First-principles data

r2SCAN meta-GGA gives pyrochlore calcium pyroantimonate a density ρ of 5.23 g/cm³, an energy above the convex hull of competing phases of 27 meV per atom and a cohesive energy of the solid of 4.98 eV atom⁻¹. r2SCAN meta-GGA gives Gd$_{2}$Pt$_{8}$P (gadolinium platinum phosphide) (space group Amm2) a density ρ of 15.98 g/cm³, an energy above the convex hull of competing phases of -50 meV per atom, a cohesive energy of the solid of 6.12 eV atom⁻¹ and a total DOS at the Fermi energy of 0.37 per eV per atom.